{"compound": "GaPdZrMg", "space_group": "F-43m, no. 216", "method": "PET-OMat-S (machine-learned potential)", "bulk modulus [GPa]": 101}
{"compound": "FeV3Ta2", "space_group": "R-3m, no. 166", "method": "LDA (VWN)", "density of states within about 0.2 eV of the Fermi level [states/eV per atom]": 0.934}
{"compound": "AlRuTa", "space_group": "I4mm, no. 107", "system": "with the lattice vectors of MoRuAl", "method": "r2SCAN", "resistivity at 300 K [μΩ cm]": 53.5}
{"compound": "B2NP", "space_group": "P-4m2", "system": "-1.2% biaxial strain in the (110) plane", "method": "r2SCAN", "energy relative to the unstrained cell [meV/atom]": 4.732, "mean in-plane stress, positive in tension [GPa]": -7.134}
{"compound": "LiCsTeBrCl5", "space_group": "P1, no. 1", "method": "r2SCAN", "formation energy [eV/atom]": -1.37}
{"compound": "CsAsS2", "space_group": "R-3m, no. 166", "method": "MACE-MPA-0 (machine-learned potential)", "bulk modulus [GPa]": 42}
{"compound": "Cd4SnTe5", "space_group": "Immm", "method": "PBEsol", "bulk modulus [GPa]": 55}
{"compound": "AlInN2", "space_group": "P-4m2, no. 115", "system": "1.5 GPa", "method": "GW (G₀W₀@PBE)", "calculated band gap [eV]": 2.15, "observed": "Al0.5In0.5N (alloy, wurtzite, P63mc): optical gap = 2.56 eV (film, sputtered on sapphire, degenerate n-type 10^20-10^21 cm-3, Burstein-Moss shifted)"}
{"compound": "half-Heusler IrHfSb", "method": "r2SCAN+rVV10", "volume [Å³/atom]": 20.7}
{"compound": "Ga5Sb2As3", "space_group": "Cm, no. 8", "method": "BLYP", "calculated band gap [eV]": 0.00, "observed": "GaAs0.6Sb0.4 (alloy, F-43m): band gap = 0.95 eV (298 K, E0 transition; flash-evaporated films and bulk samples, optical measurement)"}
{"compound": "strontium aluminate (SrAl2O4)", "space_group": "P2_1, no. 4", "method": "PBEsol", "remark": "without LO-TO splitting", "highest zone-center phonon [cm-1]": 873}
{"compound": "Ba2La2O2S3", "space_group": "C2/m", "method": "PBEsol", "mean electronic relative permittivity": 5.180, "long-wavelength refractive index (mean over directions)": 2.276}
{"compound": "BiYLi2Te4", "space_group": "P2/m, no. 10", "method": "mBJ", "remark": "doubtful", "electron effective mass [m_e]": 0.30}
{"compound": "KNaMgSiS4", "space_group": "I222", "method": "MACE-MPA-0 (machine-learned potential)", "highest zone-centre vibration of the computed cell [cm⁻¹]": 489.7}
{"compound": "W5Mo2", "space_group": "R-3m, no. 166", "method": "PET-OMAD-S (machine-learned potential)", "elastic constant C44 [GPa]": 112.8, "Poisson's ratio (Hill average)": 0.327, "longitudinal speed of sound in a polycrystal [km/s]": 5.075, "transverse speed of sound in a polycrystal [km/s]": 2.574, "elastic Debye temperature [K]": 343.7}
{"compound": "Cd2MgS3", "space_group": "I-4m2, no. 119", "system": "+1.5% uniaxial deformation along [001]", "method": "PET-OMAD-S (machine-learned potential)", "volume [Å³/atom]": 24.0}
{"compound": "Al3Pt2", "space_group": "R-3m, no. 166", "method": "PBEsol", "volume [Å³/atom]": 15.0}
{"compound": "Sc2GeO5", "space_group": "Cmc2_1, no. 36", "method": "PBEsol", "remark": "without LO-TO splitting", "highest zone-center phonon [cm-1]": 861}
{"compound": "Ta2NbGe2Si4", "space_group": "C222, no. 21", "method": "LDA", "density of states within about 0.2 eV of the Fermi level [states/eV per atom]": 0.373}
{"compound": "Al3AsSb2", "space_group": "P3m1", "system": "-0.8% biaxial strain in the (0001) plane", "method": "MS0", "volume [Å³/atom]": 27.2}
{"compound": "gallium niobate (GaNbO4)", "space_group": "P2_12_12, no. 18", "method": "r2SCAN", "electron effective mass [m_e]": 1.09}
{"compound": "SrClBr", "space_group": "R-3m, no. 166", "system": "-0.5% biaxial strain parallel to (11-20)", "method": "r2SCAN", "lattice constant c [Å]": 25.18, "density [g/cm³]": 3.612, "mean distance to the nearest neighbour [Å]": 3.020, "shortest distance from Cl to its first shell of neighbours [Å]": 2.964, "longest distance from Cl to its first shell of neighbours [Å]": 3.090, "strain normal to the (11-20) plane [%]": 0.519}
{"compound": "NiPtIrTi", "space_group": "Pmmm, no. 47", "method": "r2SCAN", "volume [Å³/atom]": 13.6}
{"compound": "Mg5S4Te", "space_group": "R3m, no. 160", "method": "PBEsol", "elastic constant C13 [GPa]": 35.41, "elastic constant C33 [GPa]": 82.69, "elastic constant C44 [GPa]": 12.53, "Poisson's ratio (Hill average)": 0.361, "longitudinal speed of sound in a polycrystal [km/s]": 5.320, "transverse speed of sound in a polycrystal [km/s]": 2.483}